First-principles data

formula & space group & system & functional & result \\
\hline
Mg2LaPt2 & P2/m & Sn_Mg center, 1 in 12 & r2SCAN meta-GGA & density of states within about 0.4 eV of the Fermi energy 0.508 states/eV per atom \\
PbN3Cl & P21/m & neutral N vacancy (site 1 of 3), 40-atom cell & r2SCAN+rVV10 & M_tot per cell 1 μ_B; largest local magnetic moment (spin contribution) 0.151 μ_B \\
brownmillerite-type C2A & - & Sr_Ca center, 1 in 8 & r2SCAN meta-GGA & substitutional energy 0.54 eV \\
TaTiRu2 & P4/mmm & - & r2SCAN meta-GGA & crystallographic density D_x 11.82 g/cc; avg. NN distance r_NN 2.699 Å; mean separation ⟨d⟩ between titanium and its 8 closest neighbors 2.699 Å; mean separation ⟨d⟩ between tantalum and its 8 closest neighbors 2.699 Å \\
MgAu8Al2 & P-1 & Hg_Al center, 1 in 6 & HSE06 hybrid DFT & density of states within about 0.4 eV of the Fermi energy 0.217 states/eV per atom \\
Sc6BSe5 & C2/m & - & r2SCAN+D3(BJ)-ATM & density of states within about 0.4 eV of the Fermi energy 0.426 states/eV per atom \\
Hf6In2S & Fm-3m & - & PET-OMAD-S+D3(BJ) (machine-learned potential) & K_0 113 GPa \\
aluminium nitride (AlN) & F-43m & Ru_Al center, 6.25% Ru & DFT (PBEsol) & M_tot per cell 0.979 μ_B; largest local magnetic moment (spin contribution) 0.348 μ_B \\